hexagonal boron nitride, V_B, at the measured lattice, charge -1, spin 1, about D3h symmetry, nucleus: B with 3 N at 1.44 to 1.45 Å, 2.81 Å from the atom with the most spin, mean of 3 alike
functional: DD-PBE0 on HSE06 geometries
isotropic ¹¹B hyperfine coupling a: -0.91 MHz
axial ¹¹B hyperfine coupling b (A∥ = a + 2b): 0.53 MHz
quadrupole coupling eQVzz/h of ¹¹B: 3.68 MHz
net spin on the atom (in its Voronoi cell): -0.003 electrons